First-principles data

With r2SCAN meta-GGA, we obtain for triclinic Fe$_{13}$Ge$_{2}$ [P$\bar{1}$] a bulk elastic modulus of 160 GPa.

With r2SCAN+rVV10, we obtain for NaTlBeI4 [P21/m] an E$_{hull}$ of 19 meV/atom, an energy of cohesion of 2.78 eV/atom, a mass density of 5.05 g/cm^3 and a ΔH$_{f}$ (incl. SOC) of -0.854 eV/atom.

Calculations on double perovskite Ca$_{2}$CoTeO$_{6}$ with r2SCAN+U shifted to the HSE06 gap yield a direct optical absorption onset E$_{onset}$ at 1 μm⁻¹ of 4.31 eV, a calculated E$_{onset}$ − E$_{g}$ of 0.70 eV, a direct optical absorption onset E$_{onset}$ at 10 μm⁻¹ of 4.91 eV, a direct absorption coefficient at 589 nm of 0.00 per μm and a photovoltaic efficiency limit of a 0.5 μm film from direct optical transitions of 0.0 %.

With r2SCAN meta-GGA, we obtain for cubic Sc$_{12}$Co$_{6}$Si [Im$\bar{3}$] a saturation magnetization of 0.017 T and a DOS spin polarization at E$_{F}$ of 16 %.

Calculations on triclinic C$_{16}$H$_{16}$CuN$_{2}$O$_{10}$ [P$\bar{1}$] with r2SCAN+rVV10 yield a formation energy of -0.31 eV/atom.

With r2SCAN meta-GGA, we obtain for V12AlAs3 [Pmmm] a CIELAB lightness of 82, a color coordinate a* of 1, a CIELAB b* of 1 and a CIELAB chroma C* of 1.

Calculations on monoclinic Sr$_{3}$In$_{3}$Sn [C2/m] with r2SCAN meta-GGA yield a Bader partial charge averaged over Sr sites of 1.32 e, a Bader partial charge averaged over In sites of -1.01 e and a Bader partial charge averaged over Sn sites of -0.96 e.

With r2SCAN meta-GGA, we obtain for rhombohedral Y$_{3}$HfRu$_{4}$ [R$\bar{3}$m] an avg. Bader vol. (Y) of 13.9 Å3, an avg. Bader vol. (Hf) of 14.1 Å3 and an avg. Bader vol. (Ru) of 23.5 Å3.

With r2SCAN+rVV10, we obtain for BaSrRu2Si2 [P4mm] an interband ε$_{2}$ at 3 eV of 6.8 and an interband ε$_{2}$ at 5 eV of 5.0.

With r2SCAN meta-GGA, we obtain for tetragonal CaLaIn$_{6}$ [P4/mmm] a volume-normalized absorption cross section of a small nanosphere in water (400–700 nm) of 15 μm²/μm³ and a volume-normalized absorption cross section of a small nanosphere in water (700–1350 nm) of 2.6 μm²/μm³.

Calculations on hexagonal YbCN$_{3}$H$_{3}$ [P6$_{3}$/m] with r2SCAN meta-GGA yield a B/G ratio of 1.74, a v$_{l}$ of 3.90 km s⁻¹, a sound velocity v$_{T}$ (shear mode) of 2.23 km s⁻¹, a mean sound speed of 2.47 km s⁻¹, a Debye temperature of 341 K and a κ$_{ph}$,min of 1.0 W/mK.

With r2SCAN+rVV10, we obtain for triclinic C$_{11}$H$_{12}$Cl$_{2}$ [P$\bar{1}$] an E$_{hull}$ of 160 meV/atom, an energy of cohesion of 4.69 eV/atom and a mass density of 1.46 g/cm^3.

With r2SCAN meta-GGA, we obtain for orthorhombic Nd$_{2}$Co$_{3}$Ga$_{9}$ [Cmcm] a maximum ρλ over the transport axes of 40.4 ×10⁻¹⁶ Ω m².

Calculations on orthorhombic Y$_{4}$NiSe$_{3}$ [Cmmm] with r2SCAN meta-GGA yield a magnetic moment of 0.00 Bohr magnetons per atom.

Calculations on hexagonal YCu$_{3}$Au$_{2}$ [P6/mmm] with r2SCAN meta-GGA yield a V/N of 16.8 Å³ per atom.

Calculations on Sc2Ni2Pt [P4/mbm] with r2SCAN meta-GGA yield an interband ε$_{2}$ at 0.5 eV of 82, an interband ε$_{2}$ at 0.75 eV of 40, an interband ε$_{2}$ at 1 eV of 34, an interband ε$_{2}$ at 1.25 eV of 31, an interband ε$_{2}$ at 1.5 eV of 29 and an interband ε$_{2}$ at 2 eV of 21.

Calculations on Fe4Pt5Cu [P4/mmm] with r2SCAN meta-GGA yield a calculated E$_{g}$ of 0.00 eV.

Calculations on Ca2MgRh4Ge3 [P-4m2] with r2SCAN meta-GGA yield a volume-normalized absorption cross section of a small nanosphere in water (400–700 nm) of 20 μm²/μm³ and a volume-normalized absorption cross section of a small nanosphere in water (700–1350 nm) of 5.1 μm²/μm³.

Calculations on tetragonal Gd$_{2}$Sc$_{2}$Ge$_{2}$O [I4/mmm] with r2SCAN meta-GGA yield a plasma energy ħω_p of 2.25 eV, a Fermi velocity v$_{F}$ (rms) of 3.80 ×10⁵ m/s, a ρλ of 38.2 ×10⁻¹⁶ Ω m², a lowest Drude plasma frequency of 1.83 eV, a largest principal value of ω$_{p}$ of 2.44 eV and a ρλ along the most favorable axis of 33.6 ×10⁻¹⁶ Ω m².

Calculations on trigonal HgGaSCl [P3m1] with r2SCAN+rVV10 yield an electric field gradient V$_{zz}$ at Ga of -5.31 ×10²¹ V/m², a Ga quadrupolar asymmetry parameter η$_{Q}$ of 0.00, a magnitude of C$_{Q}$(Ga) of 22.0 MHz, a highest ν$_{NQR}$(Ga) of 11.0 MHz, an electric field gradient V$_{zz}$ at S of -7.21 ×10²¹ V/m² and a S quadrupolar asymmetry parameter η$_{Q}$ of 0.00.

With r2SCAN+U, we obtain for NaFeAmWO6 [P21] a V/N of 12.0 Å³ per atom.

With r2SCAN meta-GGA, we obtain for tetragonal ZrTiNi$_{2}$Cu$_{2}$Al$_{2}$ [P$\bar{4}$m2] an electric field gradient V$_{zz}$ at Zr of -1.49 ×10²¹ V/m², a Zr quadrupolar asymmetry parameter η$_{Q}$ of 0.00, a magnitude of C$_{Q}$(Zr) of 6.35 MHz, a highest ν$_{NQR}$(Zr) of 1.90 MHz, an electric field gradient V$_{zz}$ at Ti of 1.10 ×10²¹ V/m² and a Ti quadrupolar asymmetry parameter η$_{Q}$ of 0.00.

Calculations on tetragonal Tb$_{2}$Os$_{3}$Si$_{5}$ [P4/mnc] with r2SCAN meta-GGA yield an avg. Bader vol. (Tb) of 15.9 Å3, an avg. Bader vol. (Os) of 20.7 Å3 and an avg. Bader vol. (Si) of 13.7 Å3.

With r2SCAN+rVV10, we obtain for C14H11CdClN4S [P-1] a 44 component of the elastic stiffness tensor in Voigt notation of 6.7 GPa, a 55 component of the elastic stiffness tensor in Voigt notation of 7.8 GPa, a 66 component of the elastic stiffness tensor in Voigt notation of 5.1 GPa, a 14 component of the elastic stiffness tensor in Voigt notation of -2.4 GPa, a 15 component of the elastic stiffness tensor in Voigt notation of 3.6 GPa and a 16 component of the elastic stiffness tensor in Voigt notation of -2.3 GPa.

With r2SCAN meta-GGA, we obtain for cubic Pt$_{3}$Bi$_{2}$Se$_{2}$ [I2$_{1}$3] an avg. Bader vol. (Pt) of 21.8 Å3, an avg. Bader vol. (Bi) of 23.8 Å3 and an avg. Bader vol. (Se) of 23.2 Å3.

With r2SCAN meta-GGA, we obtain for L21 ScPd$_{2}$In (remark: metallic, and in good metals electrons carry most of the heat) an electronic thermal conductivity κ$_{e}$ at 300 K estimated using the Wiedemann-Franz law of 44 W/mK, a B/G ratio of 3.01, a v$_{l}$ of 4.64 km s⁻¹, a sound velocity v$_{T}$ (shear mode) of 2.23 km s⁻¹, a mean sound speed of 2.50 km s⁻¹, a Debye temperature of 287 K and a κ$_{ph}$,min of 0.75 W/mK.

With r2SCAN meta-GGA, we obtain for Sr2GaSn2 [C2/m] an avg. Bader vol. (Sr) of 21.8 Å3, an avg. Bader vol. (Ga) of 26.0 Å3 and an avg. Bader vol. (Sn) of 41.1 Å3.

With r2SCAN meta-GGA, we obtain for tetragonal CrIrPd$_{2}$ [P4/mmm] a real part of the relative permittivity at 633 nm of -16 and an imaginary part of the dielectric function at 633 nm of 19.

With r2SCAN meta-GGA, we obtain for orthorhombic MnScInS$_{4}$ [Imma] a 3p-projected electron count per S site in the occupied bands of 4.9 and a S 3p-band center vs. E$_{F}$ (occupied states) of -3.25 eV.

With r2SCAN meta-GGA, we obtain for tetragonal LaAg$_{2}$Al$_{4}$Si [P4/nmm] an interband ε$_{2}$ at 3 eV of 22 and an interband ε$_{2}$ at 5 eV of 6.0.

With r2SCAN meta-GGA, we obtain for orthorhombic Ni$_{5}$PdPt$_{6}$ [Immm] a 3d-projected electron count per Ni site in the occupied bands of 8.7, a Ni 3d-band center vs. E$_{F}$ (occupied states) of -2.07 eV, a 4d-projected electron count per Pd site in the occupied bands of 9.3, a Pd 4d-band center vs. E$_{F}$ (occupied states) of -3.10 eV, a 5d-projected electron count per Pt site in the occupied bands of 9.0 and a Pt 5d-band center vs. E$_{F}$ (occupied states) of -3.61 eV.

With r2SCAN+rVV10, we obtain for C9H9CuNO2S [P-1] a 44 component of the elastic stiffness tensor in Voigt notation of 4.6 GPa, a 55 component of the elastic stiffness tensor in Voigt notation of 10.2 GPa, a 66 component of the elastic stiffness tensor in Voigt notation of 6.4 GPa, a 14 component of the elastic stiffness tensor in Voigt notation of -1.1 GPa, a 15 component of the elastic stiffness tensor in Voigt notation of -2.6 GPa and a 16 component of the elastic stiffness tensor in Voigt notation of 2.8 GPa.